## Al5CoNi4 (space group #123), in the Ni4AgAl5 lattice
DFT (PBEsol) results
N(E) within ~0.2 eV of E_F: 0.495 states/eV per atom

## HfPd7 (space group #225), under an applied pressure of 4.5 GPa
HSE06 hybrid DFT results
N(E) within ~0.2 eV of E_F: 0.342 states/eV per atom

## Al4CeGa2Ir (space group #123), in the CeIrAl4Si2 lattice
PBEsol+SOC results
remark: doubtful: the average over energy may be far from the value at the Fermi level itself, and can even change the other way
N(E) within ~0.2 eV of E_F: 0.889 states/eV per atom

## Ag4InSbSn2 (space group #139)
WC results
N(E) within ~0.2 eV of E_F: 0.472 states/eV per atom

## PdPt3Y2Zn2 (space group #156)
r2SCAN+SOC results
N(E) within ~0.2 eV of E_F: 0.389 states/eV per atom

## In4SeS2 (space group R-3m), on the lattice of Bi4SeS2
HSE06 hybrid DFT results
N(E) within ~0.2 eV of E_F: 0.237 states/eV per atom

## Ir7Zn (space group Fm-3m)
r2SCAN meta-GGA results
remark: doubtful
N(E) within ~0.2 eV of E_F: 0.703 states/eV per atom

## S4Se2V3 (space group #156)
r2SCAN+D3(BJ) results
N(E) within ~0.2 eV of E_F: 0.187 states/eV per atom
spin polarization near the Fermi level: -29.02 %
largest single-site spin moment (m_max): 1.021 μB